Calculated properties

At the r²SCAN level, TiNbVAl (space group F-43m) shows a bulk modulus of 131 GPa.
At the r²SCAN level, HfZr2Ta2Al2Si (space group Cmcm) shows a bulk modulus of 147 GPa.